DFT (r2SCAN) gives AuRhTa6 (Pm-3) a bulk modulus of 227 GPa.
DFT (r2SCAN) predicts that FeGeO (Amm2) has a bulk modulus of 93 GPa.